r2SCAN+rVV10 run on antipolar orthorhombic (Pbca) Hf0.5Zr0.5O2 with La on 12.5% of the cation sites and Mo on 6.25% of the cation sites, stress-free, one quasi-random Hf13Zr13La4Mo2O64 cell finished: mean net Bader charge of La = 2.15 e, mean net Bader charge of Hf = 2.73 e, mean net Bader charge of Zr = 2.68 e, mean net Bader charge of Mo = 2.83 e, mean net Bader charge of O = -1.32 e
r2SCAN+rVV10 run on antipolar Pbca phase of Hf0.25Zr0.75O2 with La substituted on 6.25% of the cation sites and 1.56% of the O sites vacant for charge compensation, fully relaxed Zr23Hf7La2O63 supercell, one special quasi-random structure finished: mean net Bader charge of La = 2.14 e, mean net Bader charge of Zr = 2.68 e, mean net Bader charge of Hf = 2.72 e, mean net Bader charge of O = -1.35 e
r2SCAN+rVV10 run on antipolar Pbca phase of HfO2 with La substituted on 6.25% of the cation sites and 1.56% of the O sites vacant for charge compensation, on a (111) polar-phase template at -3% epitaxial strain, in its own energetically favored orientation, one Hf30La2O63 quasirandom configuration finished: mean net Bader charge of La = 2.11 e, mean net Bader charge of Hf = 2.71 e, mean net Bader charge of O = -1.36 e
r2SCAN+rVV10 run on polar Pca2₁ phase of ZrO2 with 6.25 cat.% La and compensating vacancies on 1.56% of O sites, on a (111) polar-phase template at 0% epitaxial strain, in its own energetically favored orientation, one Zr30La2O63 quasirandom configuration finished: mean net Bader charge of La = 2.14 e, mean net Bader charge of Zr = 2.68 e, mean net Bader charge of O = -1.35 e
r2SCAN+rVV10 run on polar o-HfO2 co-doped on the cation sublattice with La (6.25%) and Nb (6.25%), on a (001) polar-phase template at -2% epitaxial strain, in its own energetically favored orientation, one Hf28La2Nb2O64 quasirandom configuration finished: mean net Bader charge of La = 2.15 e, mean net Bader charge of Hf = 2.73 e, mean net Bader charge of Nb = 2.87 e, mean net Bader charge of O = -1.35 e
r2SCAN+rVV10 run on polar o-Hf0.5Zr0.5O2 co-doped on the cation sublattice with La (9.38%) and V (9.38%), fully relaxed Hf13Zr13La3V3O64 supercell, one special quasi-random structure (remark: the polar phase is strongly distorted) finished: mean net Bader charge of La = 2.15 e, mean net Bader charge of Hf = 2.72 e, mean net Bader charge of Zr = 2.68 e, mean net Bader charge of V = 2.34 e, mean net Bader charge of O = -1.31 e